Simulation summary

r²SCAN+U gives CaPuGe2O7 (C2) a Pu-site μ_spin magnitude (incl. SOC) of 3.37 μB and a total spin magnetization with SOC of 3.85 μB per formula unit.